Computed values

At the LDA on r2SCAN+rVV10 geometries level, a free-standing (011) slab of polar orthorhombic (Pca21) HfO$_{2}$ with 8 cation layers (polar axis along c, N substituted for O on the positive face and F for O on the negative face, 1 of each per 37 Å² cell) (remark: not checked against measurements; rough, as the bare film leaves this phase) shows an energy change from the bare film (per pair of charges put on the faces, taking up HF and NH3 and giving off H2O, negative if favorable) of 1.622 eV.

At the LDA on r2SCAN+rVV10 geometries level, a free-standing (011) slab of polar orthorhombic (Pca21) ZrO$_{2}$ with 8 cation layers (polar axis c, with 1 × (O²⁻ added on the positive face and O²⁻ taken off on the negative face) per 38 Å² cell) (remark: not checked against measurements; includes the effect of the field from its faces' net charge; it may have no barrier to the lower form; rough, as the bare film leaves this phase; only metastable) shows a surface charge-pair formation energy E$_{f}$ with respect to the clean film (per pair, negative when favoured) of 1.913 eV.

According to one-shot HSE06 on r2SCAN+rVV10 orbitals and geometries, a freestanding (112)-oriented tetragonal Hf$_{0.5}$Zr$_{0.5}$O$_{2}$ (P42/nmc) thin film with a thickness of 8 cation layers (indexed using lattice parameters 3.6, 3.6 and 5.2 Å, alternating planes of hafnium and zirconium, uptake of 4 H$_{2}$O per 37 Å² cell on each face) (remark: the same calculation in r2SCAN+rVV10 missed its lab check; it may have no barrier to the lower form; rough, as the bare film leaves this phase; only metastable) has a ΔE$_{ads}$ per H$_{2}$O vs. the bare slab (exothermic if negative) of -1.026 eV.